First-principles data

| Compound | Case | Theory | ²⁵Mg quadrupolar coupling constant CQ [MHz] | Spin density integrated over the atom's Voronoi cell [electrons] |
|---|---|---|---|---|
| periclase (MgO) | pair made of a Li-on-Mg substitution and an O-site vacancy, charge 0, spin 1/2, about C4v symmetry, nucleus: Mg with 5 O at 2.03 to 2.09 Å, with the most spin | DD-PBE0 on HSE06 geometries | 5.15 | 0.154 |